{"formula": "Ba2SrGa2O6", "sg": "C2/m", "xc": "PBEsol", "formation energy per atom [eV atom⁻¹]": -2.3}
{"formula": "M'-type gadolinium orthotantalate", "case": "sheared by +3% between the [010] and [100] axes", "xc": "PBEsol+SOC", "max. atomic spin moment m_s [μB]": 6.742, "maximum on-site orbital magnetic moment (absolute value) [μB]": 0.015}
{"formula": "TiBa2S2Se2", "sg": "I4/mmm", "case": "lattice fixed to that of Ba2HfS2Se2", "xc": "HSE06", "calculated band gap [eV]": 0.7}
{"formula": "HfAg2", "sg": "P4/nmm", "case": "at 2.5 GPa", "xc": "TM", "remark": "doubtful", "average DOS within approximately ±0.2 eV of the Fermi level [states/eV per atom]": 0.348}
{"formula": "ordered AlP0.25As0.5Sb0.25", "sg": "I-4", "xc": "r2SCANh", "calculated E_g (direct) [eV]": 1.899}
{"formula": "ordered Mg0.5Cd0.5Se", "sg": "P-4m2", "case": "+1.5% isotropic strain within the (100) plane", "xc": "r²SCAN", "c lattice constant [Å]": 12.22, "crystal density [g/cm^3]": 4.371, "average nearest-neighbor distance ⟨d_NN⟩ [Å]": 2.617, "shortest bond length from Mg to its first coordination sphere [Å]": 2.585, "maximum distance from Mg to its first-shell neighbors [Å]": 2.607, "relative change in the (100) interplanar spacing [%]": -1.365}
{"formula": "B3AlP3Sb", "sg": "Cm", "xc": "HSE06", "calculated E_g (direct) [eV]": 1.011}
{"formula": "Hf3Se5Te", "sg": "P3m1", "xc": "r2SCAN+rVV10", "average volume per atom [A^3/atom]": 26}